hybrid DFT (HSE06) predicts that N on S's site beside N on S's site in the same plane in free-standing monolayer 2H-WS2 (remark: not checked against measurements) has a binding energy (positive if they attract) (between neutral defects) of 0.22 eV.
rev-vdW-DF2 gives vacancy–impurity complex Ge_B–V_N in 2D h-BN (free-standing monolayer) (remark: not checked against measurements) a binding energy (positive if they attract) (between neutral defects) of 4.43 eV.
RPBE gives substitutional Al on the Hf sublattice paired with a single Hf vacancy in HfAl (space group No. 63) (remark: not checked against measurements; its lowest form is Al vacancy plus 2 × Al on Hf's site) a binding energy (positive if they attract) (Al vacancy and 2 × Al on Hf's site) of 0.77 eV.
DFT (PBEsol) predicts that W on Si's site paired with one Si vacancy in W5Si3 (space group I4/mcm) (remark: not checked against measurements) has a binding energy (positive if they attract) (Si vacancy and W on Si's site) of 0.00 eV.
rev-vdW-DF2 gives the Zr_W-V_Se defect pair in a free-standing 2H-WSe2 monolayer (remark: not checked against measurements) a binding energy (positive if they attract) (between neutral defects) of 0.19 eV.
DFT (r2SCAN) predicts that substitutional Si on the Nb sublattice paired with a single Nb vacancy in NbSi2 (space group No. 180) (remark: not checked against measurements) has a binding energy (positive if they attract) (Nb vacancy and Si on Nb's site) of 0.36 eV.
hybrid DFT (HSE06) predicts that a vacancy of Sn beside a vacancy of S in free-standing monolayer 1T-SnS2 (remark: depends on the cell's size; not checked against measurements) has a binding energy (positive if they attract) (between neutral defects) of 2.02 eV.
hybrid DFT (HSE06) gives H adatom adjacent to a vacant Mo site in suspended monolayer 2H-MoTe2 (remark: the same atoms are lower as another defect; not checked against measurements) a binding energy (positive if they attract) (between neutral defects) of 1.58 eV.